With r2SCAN+rVV10//rev-vdW-DF2, we obtain for Al(CH3CH(CH2)CH3)Cl adsorbed on Al/Co-terminated CoAl(110) (remark: the same calculation in rev-vdW-DF2 missed its lab check; the slab's lower magnetic state isn't used) a formation energy ΔE<sub>f</sub> with respect to solid aluminum and gaseous CH<sub>4</sub>, HCl and H<sub>2</sub> of -0.38 eV.
With r2SCAN+rVV10, we obtain for a polar o-phase (Pca21) HfO<sub>2</sub> (101) film with 8 layers of metal ions and vacuum on both sides (after in-plane cell relaxation, using pre-relaxation areas, no surface passivation, c as polar axis, P+ and P− faces as cut) (remark: not checked against measurements; the film left that phase as it relaxed, and what it became depends on the search) a cation layer 1 effective coordination number (layers numbered from the +P face) of 5.1, a cation layer 2 effective coordination number (layers numbered from the +P face) of 6.9, a cation layer 3 effective coordination number (layers numbered from the +P face) of 6.7, a cation layer 4 effective coordination number (layers numbered from the +P face) of 6.8, a cation layer 5 effective coordination number (layers numbered from the +P face) of 6.8 and a cation layer 6 effective coordination number (layers numbered from the +P face) of 6.7.
Calculations on a C atom (bonded to H and 2 C; C-C 1.37 to 1.44 Å) of intact adsorbed pyrrole on dried non-crystalline SiO<sub>2</sub> with strained, surface-exposed Si and free OH at an areal density of 1.4 nm⁻² (coverage 0.69 × 10¹⁴ cm⁻²) with r2SCAN ΔSCF on r2SCAN+rVV10 geometries (remark: not checked against measurements; one small patch, and a learned potential made the glass; the surface is metastable, as it has a lower form) yield an initial-state part of the C 1s shift (relative to C bonded to H and 2 C in gaseous pyrrole) of 2.77 eV.
Calculations on the aqueous equilibrium [Fe(H2O)6]³⁺ + C10H12N2O8⁴⁻ ⇌ [Fe(C10H12N2O8)(H2O)]⁻ + 5 H2O (ligand, in any protonation state: ethylenediaminetetraacetate) with r2SCAN-D4/SMD//B3LYP-D4 with no outer waters (remark: the same calculation in ωB97M-V/SMD missed its lab check; the method's mean absolute error on like measurements is 8.8 log units; a ligand is largely a radical, so the oxidation state is only formal) yield a log10 of the complex formation constant at 25 °C of 73.9.
With rev-vdW-DF2//r2SCAN+rVV10, we obtain for the reaction N-[C4H8O]* + HfCp(NMe2)3 → N-Hf(C5H5)(NMe2)2* + [C4H8O]NMe2* (HfCp(NMe2)3 = (cyclopentadienyl)tris(dimethylamido)hafnium) at a full inhibitor layer of butanal (bound by butanal → C4H8O*; 0.9 per nm²) on amorphous Si3N4 with 4.3 NH2 and 4.3 NH per nm² (1.16 nm² cell) (remark: not checked against measurements; a structure isn't fully relaxed; from a constrained structure, not a true saddle; its edge-sharing tetrahedra may be unusually reactive; one patch of a glass that a learned potential made; the slab has a lower form) an apparent activation energy relative to the separated reactants of 4.46 eV and a barrier height measured from the adsorbed state of 5.44 eV.
With LAK ΔSCF on r2SCAN geometries, we obtain for a Ga atom (neighbours O at 1.80, 1.86 and 1.97 Å; H at 1.56 Å; nearest metal Zn at 2.78 Å; 1.56 Å from the defect) at interstitial H (charge -1; as H on metal; nearest metals Ga at 1.6 Å, Zn at 2.4 Å, Ga at 3.3 Å, Zn at 3.4 Å and Zn at 3.5 Å) in low-density amorphous structure of InGaZnO<sub>4</sub> at 4.75 grams per cubic centimetre (remark: not checked against measurements; a learned potential made the glass; usually not the lowest form at this charge; without the cell's charged background, about 0.2 eV higher per unit of positive charge) a core-electron binding energy shift ΔCEBE of Ga 2p from the Ga mean in the defect-free film of -0.42 eV.
With LDA on r2SCAN+rVV10 geometries, we obtain for a free-standing (-101) film of 8 cation layers cut from monoclinic (P21/c) ZrO2 (at +1.5% biaxial strain, bare) (remark: not checked against measurements) an E<sub>surf</sub> (mean of both faces, relative to the equally strained crystal) of 1.42 J m⁻², an excess energy over the strain-free bulk monoclinic polymorph (P21/c) of 446.3 meV per cation, a parent-crystal energy at the film's strain, referenced to the bulk monoclinic P21/c phase at zero strain of 41.5 meV per cation and a vacuum-level difference ΔE<sub>vac</sub> between the two sides (absolute value) of 0.00 eV.
With r2SCAN+rVV10, we obtain for (cyclopentadienyl)tris(dimethylamido)hafnium adsorbed on a full inhibitor layer of ethanethiol (bound by EtSH → C2H5S* + ½ H2; 6.1 per nm²) on bare Cu(111) (1.48 nm² cell) (remark: not checked against measurements) an energy change on adsorption of the intact molecule (negative if bound) of -0.53 eV.
With r2SCAN meta-GGA, we obtain for migration of the Cl interstitial in cubic TaC (space group Fm-3m) (at the rate-limiting saddle point for three-dimensional migration, Cl adjacent to 4 C and 3 Ta, while at equilibrium Cl replaces one C and pushes it off its site) (remark: rough, from a coarse k-mesh) a relaxation volume ΔV<sub>rel</sub> of 22.1 Å^3.
With r2SCAN-D4//ωB97X-D3(BJ), we obtain for the addition reaction MoO<sub>2</sub>Cl<sub>2</sub> + HI → MoO(OH)Cl<sub>2</sub>I in the gas phase (remark: not checked against measurements) a reaction enthalpy ΔH<sub>r</sub> (298 K) of -1.7 kJ/mol.
Calculations on hexagonal Hg (space group P6/mmm) (relaxed using the r2SCAN functional) with r2SCAN + Boltzmann transport with a constant mean free path (remark: not checked against measurements; the lattice has imaginary phonons at 295 K in one or more functionals) yield a transverse orbital magnetoresistance Δρ/ρ at Bλ = 100 T nm (averaged over three axes) of 1.0 %, a transverse orbital magnetoresistance Δρ/ρ at Bλ = 1000 T nm (averaged over three axes) of 44 %, an orbital Δρ/ρ (B ∥ I, three-axis average, Bℓ = 100 T nm) of 0.17 % and an orbital Δρ/ρ (B ∥ I, three-axis average, Bℓ = 1000 T nm) of 5.1 %.
Calculations on isolated Cs atom on substrate-free 1H-WSe<sub>2</sub> single layer with a through-thickness Se divacancy, one Se atom missing from each face at the same lateral site with RPBE on r2SCAN+rVV10 geometries (remark: not checked against measurements) yield a cross-layer diffusion barrier starting at the landing site of 7.43 eV.
With harmonic transition-state theory on rev-vdW-DF2, we obtain for H loss from cyclo[CH<sub>2</sub>CH<sub>2</sub>CH<sub>2</sub>CH<sub>2</sub>CH<sub>2</sub>]* to the surface, giving cyclo[CH<sub>2</sub>CH<sub>2</sub>CH<sub>2</sub>CH<sub>2</sub>CH]* + H*, on Ru(0001) (remark: this method missed its lab check on barriers) a 200 °C forward rate constant, log10(k/s⁻¹) of 6.9, a 300 °C forward rate constant, log10(k/s⁻¹) of 7.9, a 400 °C forward rate constant, log10(k/s⁻¹) of 8.6, a 300 °C reverse rate constant per site at unit coverages, log10(k/s⁻¹) of 5.8 and a log10 of the reaction probability per gas-surface collision at 300 °C of -2.8.
Calculations on a Si dopant on a N site in AlN (net magnetization 2 μB (q = +1), 1 μB (q = 0)) with r2SCAN meta-GGA (remark: such energies were too low in their lab check) yield a vertical emission energy for radiative electron capture at charge state +1 of 2.39 eV, a Franck-Condon photoionization energy for electron release from charge 0 of 3.86 eV, a vertical optical emission energy, defect to valence band, charge 0 before capture of 1.04 eV and a vertical absorption energy for exciting a valence band electron to the defect at charge +1 of 2.52 eV.
With r2SCAN-D4//ωB97X-D3(BJ), we obtain for gaseous SbH(NHMe)2 (name: hydridobis(methylamido)antimony) (remark: not checked against measurements; the ion is at best metastable) an electron affinity (adiabatic) of -0.05 eV and an E(neutral) − E(anion) at the anion's equilibrium geometry of 0.91 eV.
With r2SCAN meta-GGA, we obtain for the Σ13 (001) twist grain boundary in fcc Rh a nearest-neighbor Rh-Rh distance (shortest) of 2.42 Å.
Calculations on a neutral Ni atom interacting with a neutral Ta atom in vacuum (positive sign corresponds to δ+ on Ta, lowest electronic state obtained) with scalar-relativistic r2SCAN yield a dipole moment μ at an interatomic distance of 1.4 Å of 1.28 D, a dipole moment μ at an interatomic distance of 1.5 Å of 1.33 D, a dipole moment μ at an interatomic distance of 1.6 Å of 1.36 D, a dipole moment μ at an interatomic distance of 1.8 Å of 1.39 D and a dipole moment μ at an interatomic distance of 2 Å of 1.36 D.
Calculations on the reaction Al(EtCp)(CH3)* → Al(CH3)* + (EtCp)* on Al/Ni-terminated NiAl(110) with r2SCAN+rVV10//rev-vdW-DF2 (remark: this method puts whole depositions too far uphill) yield an energy change of the surface reaction, each species adsorbed on its own of -0.26 eV.
With r2SCAN+rVV10, we obtain for Y,Ce-codoped polar orthorhombic (Pca2_1) Hf<sub>0.5</sub>Zr<sub>0.5</sub>O<sub>2</sub> with Y on 12.5% and Ce on 6.25% of the cation sites and compensating vacancies on 3.12% of the O sites (fully relaxed Hf<sub>13</sub>Zr<sub>13</sub>Y<sub>4</sub>Ce<sub>2</sub>O<sub>62</sub> supercell, one special quasi-random structure) (remark: the polar phase is strongly distorted; a more distorted form of the stress-free polar phase is lower) an ECN of Y of 7.0, a mean Y bond length of 2.304 Å, an ECN of Hf of 6.6, a mean Hf bond length of 2.134 Å, an ECN of Zr of 6.4 and a mean Zr bond length of 2.137 Å.
With RPBE + Boltzmann transport, we obtain for MgIn (space group P4/mmm) (remark: the same calculation in r2SCAN missed its lab check) an electrical resistivity due to phonon scattering at 295 K, current along a of 5.70 uOhm cm, a c-axis phonon-limited resistivity at 295 K of 7.12 uOhm cm and an average electrical resistivity over crystal directions at 295 K, phonon scattering only of 6.11 uOhm cm.
Calculations on trigonal CuNiSb<sub>2</sub> (space group P-3m1) with r2SCAN with spin–orbit coupling + Boltzmann transport (remark: the same calculation in r2SCAN missed its lab check) yield a phonon-limited electron mean free path at 295 K along the a axis, calculated as ρλ divided by the phonon-limited resistivity of 13.1 nm, a λ<sub>c</sub> at 295 K, electron mean free path from (ρλ)_c/ρ<sub>ph</sub>,c of 11.5 nm, a current-weighted electron mean free path along the a axis at 295 K of 14.0 nm and a λ<sub>e</sub> along c (current-weighted, T = 295 K) of 12.9 nm.
With r2SCAN meta-GGA, we obtain for an O atom (bonded to 3 Ga; 3.70 Å from the defect) at an O vacancy holding one H (charge -1; as H on metal; the missing O was bonded to 1 In and 2 Ga; nearest metals Ga at 1.9 Å, In at 2.0 Å, Ga at 2.4 Å, Ga at 3.4 Å and Ga at 3.6 Å) in amorphous ternary oxide containing indium and gallium in a mole ratio of 1 to 5 (remark: not checked against measurements; a learned potential made the glass; metals trap two of the electrons, and in HSE06 such forms are almost never as stable as charge +1; without the cell's charged background, about 0.2 eV higher per unit of positive charge; with the core hole its sign may differ) an initial-state O 1s core-level binding energy shift relative to the O average in the defect-free film of 0.75 eV and a defect-induced initial-state shift in the O 1s binding energy of the same atom of 0.09 eV.
Calculations on the process e⁻ + CF<sub>3</sub>CO → CF<sub>3</sub>⁻ + CO (DEA, gas phase) (parent molecule: trifluoroacetyl radical) with CCSD(T)//ωB97X-D3(BJ) (remark: not checked against measurements) yield a 0 K thermochemical limit for the reaction of -1.56 eV.
With HSE06-D3(BJ)//r2SCAN+rVV10, we obtain for the reaction PH3(g) + H* → PH2* + H2(g) (exchange with a surface group; the two bonds swap partners) at a surface Si atom on H-covered Si<sub>0.75</sub>Ge<sub>0.25</sub>(001)-2×1, coherently strained to Si (−1.0% in-plane strain) (2.36 nm² simulation cell) (remark: not checked against measurements; one random arrangement of the alloy) a ΔE‡ (from the adsorbed state) of 2.13 eV, a TS energy vs. separated reactants of 1.82 eV, an E<sub>a</sub>,rev (from adsorbed products) of 2.23 eV and an overall energy barrier including desorption (largest rise from any state to a later one) of 2.13 eV.